Simulation summary

With vdW-DF-cx, we obtain for a neutral La vacancy in MgLaPtGe2 [I-4m2] (25-atom cell) a DOS near E<sub>F</sub> (about ±0.4 eV) of 0.335 states/eV per atom.
With r²SCAN, we obtain for a neutral interstitial oxygen atom in SrIn<sub>5</sub> [P6/mmm] (36-atom cell) (remark: doubtful) a DOS near E<sub>F</sub> (about ±0.4 eV) of 0.459 states/eV per atom.
Calculations on Au substituting for Ti in Ti2Rh [I4/mmm] (1 in 18) with PBEsol yield a DOS near E<sub>F</sub> (about ±0.4 eV) of 0.795 states/eV per atom.
With HISS, we obtain for Ta<sub>3</sub>WCr<sub>8</sub> [P3m1] a DOS near E<sub>F</sub> (about ±0.4 eV) of 0.550 states/eV per atom.